Simulation summary

[DFT-r2SCAN] low-density a-InGaZnO₄ model with ρ = 4.75 g·cm⁻³, O atom (bonded to 1 In and 2 Zn; to 2 In and 2 Zn without the defect; 2.21 Å from the defect) at interstitial H (charge -1; as a hydroxyl; nearest metals In at 2.5 Å, Zn at 2.6 Å, In at 2.8 Å, Zn at 2.8 Å and Zn at 2.8 Å) (remark: not checked against measurements; a learned potential made the glass; metals trap two of the electrons, and in HSE06 such forms are almost never as stable as charge +1; includes a lasting rearrangement of the glass; without the cell's charged background, about 0.2 eV higher per unit of positive charge; with the core hole its sign may differ): initial-state O 1s binding-energy shift (relative to its element's mean in the defect-free film) = 0.29 eV, initial-state O 1s binding-energy shift (relative to the same atom without the defect) = 0.10 eV